First-principles data

Crystal & Symmetry & Case & Functional & Remark & Substitution energy E$_{sub}$ [eV] \\
\hline
NiSi & Pmmn & C replacing Si (CSi), 1/16 substitution & DFT-LDA & doubtful: it includes the strain energy of another functional's geometry & 3.75 \\
Nb$_{2}$Ta$_{3}$TiC$_{3}$ & P3m1 & W replacing Ta (WTa) (site 1 of 3), 1/12 substitution & r2SCAN meta-GGA & - & 0.62 \\
Co6SiGe2 & P-62m & As substituting for Ge, 1 in 6 & HSE06 hybrid DFT & doubtful: it includes the strain energy of another functional's geometry & -1.07 \\
Ni$_{2}$HfSi$_{2}$ & I4/mmm & Sb replacing Ni (SbNi), 1/10 substitution & r2SCAN+rVV10 & - & 4.32 \\
Al$_{3}$InN$_{2}$P$_{2}$ & P3m1 & Ga replacing Al (GaAl) (site 2 of 3), 1/12 substitution & LAK & doubtful: it includes the strain energy of another functional's geometry & 0.87 \\
orthorhombic RuB$_{2}$ & - & Lu replacing Ru (LuRu), 1/8 substitution & r2SCAN meta-GGA & - & 1.91 \\
Sn3Ge3Se2Te4 & P1 & Sb substituting for Ge (site 3 of 3), 1 in 6 & r2SCAN+rVV10 & doubtful & 0.63 \\
3R β-CuCNS & R3m & Se replacing Cu (SeCu), 1/16 substitution & GGA-PBEsol & - & 2.42 \\
AlCo$_{2}$Si$_{2}$ & P$\bar{3}$m1 & Ge replacing Al (GeAl), 1/9 substitution & r2SCAN meta-GGA & - & 0.99 \\
ordered Si$_{0.5}$Ge$_{0.5}$O$_{2}$ & Cmmm & Sb replacing Si (SbSi), 1/4 substitution & r2SCAN meta-GGA & doubtful: it includes the strain energy of another functional's geometry & 6.65 \\
Hf4PdCu & Cmmm & Zn substituting for Cu, 1 in 6 & MS-PBEl & doubtful: it includes the strain energy of another functional's geometry & -0.15 \\
Al$_{2}$Te$_{2}$BrI & Cm & P replacing Te (PTe) (site 1 of 2), 1/12 substitution & rVV10 & - & 1.23 \\